Simulation summary

HSE gives a vacant Zn site neighboring a Ga substitutional on Zn in zincite (ZnO) (charge 0, spin 1/2, about C1 symmetry, nucleus: Zn with 4 O at 1.94 to 2.00 Å, 2.0 Å from the atom with the most spin) (remark: the isotropic part lacks core polarization) a ⁶⁷Zn principal hyperfine coupling constant (smallest in magnitude) of -16.8 MHz, an intermediate-magnitude principal value of the ⁶⁷Zn hyperfine tensor of -17.7 MHz and a ⁶⁷Zn A-tensor principal value (largest by magnitude) of -22.6 MHz.
HSE predicts that Mg on Zn's site next to Zn on Ga's site in InGaZnO4 (P2/m) (Ga and Zn ordered in rows, charge 0, spin 1/2, about C1 symmetry, nucleus: Zn with 4 O at 1.94 to 1.99 Å, part of the defect, 2.54 Å from the atom with the most spin) (remark: the isotropic part lacks core polarization) has a ⁶⁷Zn principal hyperfine coupling constant (smallest in magnitude) of -14.9 MHz, an intermediate-magnitude principal value of the ⁶⁷Zn hyperfine tensor of -20.9 MHz and a ⁶⁷Zn A-tensor principal value (largest by magnitude) of -21.2 MHz.